Computed values

compound  symmetry  method  ionisation energy [eV]
WYSrNaO6(100) slab  F-43m, #216  DFT (r2SCAN)  5.01